DFT results

## TiSiC2 (P-4m2, #115), under biaxial strain of +2% in the (110) plane
PBEsol results
lattice strain Δd/d0 of the (110) planes: -3.012 %